With r²SCAN with HSE06 band edges, we obtain for a HfY/hafnium oxide gate stack (remark: a learned potential made the glass; doubtful) a hole barrier of 4.57 eV.
Calculations on amorphous AlLuO3 on GaN with r²SCAN with hybrid band edges (remark: a learned potential made the glass) yield a hole barrier of 1.33 eV.